Computed values

Task: estimate the GFN1-xTB (tight binding) result for Ge3 Si1 [P3m1, trigonal].
Answer: mixing energy relative to Si and Ge in the P63/mmc structure -32.04 meV per atom